When Cu3F12MgRb4 in #204 is calculated with r2SCAN, the wavenumber of the softest optical mode at Γ across the two spin configurations is 92 cm^-1 and the spin-phonon frequency shift Δω at Γ is 14 cm^-1.